Computed values

According to r2SCAN, the (114) tetragonal CaPd2Cu surface [I4/mmm, tetragonal] has a work function of 3.25 eV.